G0W0@r2SCAN (with r2SCAN's spin-orbit coupling added) run on PbV₂O₆ (C2/m) finished: calculated G0W0+SOC direct band gap = 2.97 eV, calculated G₀W₀+SOC gap difference E_g(direct) − E_g(fundamental) = 0.01 eV
r2SCAN run on LiCu₄In (F-43m) finished: cell volume per atom = 13.9 A^3/atom
an independent-particle absorption spectrum (r2SCAN, shifted to HSE06's gap) run on K2O (P42/mnm) finished: birefringence at a wavelength of 589 nm = 0.292, n(589 nm) = 1.99, calculated absorption onset relative to the band gap = 0.21 eV
HSE06 run on MgCd(SeCN)₄ (P-1) finished: calculated E_gap = 3.63 eV
r2SCAN+rVV10 run on Cs₂NiSb₂ (Cmcm) finished: crystal density = 5.23 g cm⁻³, decomposition energy ΔE_d (compound minus competing phases) = 66 meV/atom, cohesive energy = 2.84 eV per atom, DOS(E_F) = 0.40 per eV per atom
r2SCAN run on Hf3Zr3ReBi2 (P-62m) finished: magnetic moment per atom = 0.00 Bohr magnetons per atom
r2SCAN run on Tl₈B₂Se₆BrCl (Cm) finished: clamped-ion permittivity ε_∞ computed with the r2SCAN functional = 6.91
r2SCAN+U run on KSrCo₂O₄ (I-4) finished: enthalpy of formation = -1.73 eV per atom
r2SCAN+U run on Li₃MoO₄ (Pc) finished: enthalpy of formation = -2.20 eV per atom
r2SCAN run on AgO₂ (Pnnm) finished: crystal density = 6.18 g cm⁻³, cohesive energy = 2.83 eV per atom, DOS(E_F) = 0.49 per eV per atom
r2SCAN+rVV10 run on CsAuTe (Pmma) finished: crystal density = 6.51 g cm⁻³, decomposition energy ΔE_d (compound minus competing phases) = -57 meV/atom, cohesive energy = 3.16 eV per atom
r2SCAN run on Li₂MgF₄ (Cmmm) finished: low-frequency dielectric constant = 8.8
r2SCAN run on tetragonal GeS₂ (I-42d) finished: E_g^dir (r2SCAN starting bands) = 3.14 eV
LDA run on Zr3Pt (Pm-3n) finished: enthalpy of formation = -0.60 eV per atom
r2SCAN run on BaAuGe (P6₃/mmc) (remark: the magnetic order is undecided) finished: maximum on-site magnetic moment = 0.04 Bohr magnetons, magnetization = 0.02 T, spin polarization ratio at the Fermi energy (absolute value) = 18 %
r2SCAN+rVV10 run on PtCuBi (F-43m) finished: crystal density = 12.74 g cm⁻³, decomposition energy ΔE_d (compound minus competing phases) = 197 meV/atom, cohesive energy = 4.29 eV per atom, DOS(E_F) = 0.39 per eV per atom
r2SCAN+rVV10 run on Ba₂SrO₃ (I4/mmm) finished: crystal density = 5.75 g cm⁻³, decomposition energy ΔE_d (compound minus competing phases) = 27 meV/atom, cohesive energy = 5.36 eV per atom
r2SCAN+rVV10, from the optical spectrum run on Ca₂TaNbN₄ (R-3m) finished: plasma frequency of the conduction electrons = 5.01 eV
r2SCAN run on Tl₂SrCl₄ (I4/mmm) finished: electronic dielectric constant = 3.83
r2SCAN run on LiAlMo₂O₈ (P-3m1) finished: electronic dielectric constant = 3.37, min. optical phonon freq. (Γ point) = -44 cm^-1, ω_max(Γ) with LO–TO splitting = 1019 cm^-1
optB86b-vdW run on PbAuTe₃ (R3m), no spin finished: crystal density = 8.98 g cm⁻³, DOS(E_F) = 0.544 per eV per atom
r2SCAN+D4 run on PtI2 (Pnma) finished: crystal density = 6.93 g cm⁻³, decomposition energy ΔE_d (compound minus competing phases) = 53 meV/atom [expt.: PtI2 (P21/c): density 7.65 g/cm³]
r2SCAN run on IrBe3 (I4/mmm) finished: cell volume per atom = 9.7 A^3/atom
an independent-particle absorption spectrum (r2SCAN, shifted to HSE06's gap) run on BaTeS₂ (P-42₁m), gap: HSE06, wavelength: 589, thickness: 500 finished: calculated absorption onset relative to the band gap = 0.41 eV, n(589 nm) = 3.06, birefringence at a wavelength of 589 nm = 0.032